MS1 predicts that Ti2NbMoSe8 (Cm) has a magnetic moment of 0.09 μB/atom.